Calculated properties

r²SCAN run on Ba6Sr3Ca2 (C2/m) finished: number of interstitial electrons per formula unit = 0.18
r²SCAN+rVV10 run on C8H20N22O6 (No. 2) finished: me* at 4° from a = 9.7 m0, effective electron mass at 6° to the b* axis = 25 m0
r²SCAN run on AgPd2Sc (No. 123) (remark: elastically unstable) finished: elastic stiffness C11 = 142 GPa, elastic stiffness C12 = 144 GPa, elastic stiffness C13 = 98.8 GPa, elastic stiffness C33 = 192 GPa, elastic stiffness C44 = 59.3 GPa, elastic stiffness C66 = 77.2 GPa
r²SCAN+rVV10 shifted to the HSE06 gap run on Ba2CaPbSe4 (P2/m) finished: direct-transition absorption onset at α = 1 × 10⁴ cm⁻¹ = 3.03 eV, calculated absorption onset relative to the band gap = 0.38 eV, direct-transition absorption onset at α = 10 × 10⁴ cm⁻¹ = 3.44 eV, direct absorption coefficient at 589 nm = 0.00 per μm, theoretical maximum power conversion efficiency of a 0.5 μm thick solar cell from direct absorption = 3.9 %
HSE06 run on URaAs2 (No. 166) finished: calculated smallest valence-to-conduction band separation at the same k-point = 0.63 eV
r²SCAN + spin-orbit coupling run on C9H14GdN3O10 (P-1) finished: spin magnetization μ₀M = 0.24 T
r²SCAN run on Ni8Co4Fe (No. 12) finished: calculated VBM–CBM gap = 0.0 eV
r²SCAN run on HfCaO3 (No. 63) finished: electron band mass = 0.65 m0
HSE06 run on double perovskite OsInSr2O6 finished: calculated smallest valence-to-conduction band separation at the same k-point = 2.55 eV
r²SCAN+U+rVV10 run on PdFe2CsBr8 (No. 1) finished: electron DOS effective mass = 3.4 m0, effective DOS Nc (T = 300 K) = 1.6e+20 cm⁻³, energy separation to the next conduction band of the same spin = 0.27 eV, energy separation to the opposite-spin conduction band minimum = 0.10 eV, hole effective mass = 4.5 m0, density-of-states mass md* for holes = 4.7 m0
r²SCAN run on AgCu2Mg (No. 59) finished: size of the Cu NMR quadrupolar coupling CQ = 4.68 MHz, maximum copper nuclear quadrupole resonance (NQR) frequency = 2.39 MHz, electric field gradient (EFG) Vzz at silver nuclei = 2.75 ×10²¹ V/m², EFG asymmetry (Ag) = 0.61
r²SCAN run on maricite-type VMgAgO4 finished: avg. Bader vol. (Ag) = 17.0 Å3, avg. Bader vol. (Mg) = 5.0 Å3, avg. Bader vol. (V) = 7.2 Å3, avg. Bader vol. (O) = 13.7 Å3
r²SCAN run on Mg3Cu4Ge2 (P-62m) finished: minimum copper–germanium bond distance d_min = 2.48 Å, minimum Cu–Cu interatomic distance = 2.50 Å, minimum magnesium–copper bond distance d_min = 2.63 Å
r²SCAN run on ScAl3N4 (Cm) finished: electron effective mass along b = 0.31 m0, electron effective mass in a direction tilted 8 degrees from the perpendicular to the ab plane = 0.32 m0, me* at 8° from a = 0.41 m0
r²SCAN+rVV10 run on C15H10ClFO2S (P-1) finished: Bader partial charge averaged over C sites = 0.08 e, Bader partial charge averaged over H sites = 0.09 e, Bader partial charge averaged over O sites = -1.24 e, Bader partial charge averaged over S sites = 1.38 e, Bader partial charge averaged over Cl sites = -0.24 e, Bader partial charge averaged over F sites = -0.70 e
r²SCAN run on Bi25O39As (No. 1) finished: DOS at the Fermi level (SOC included) = 0.18 per eV per atom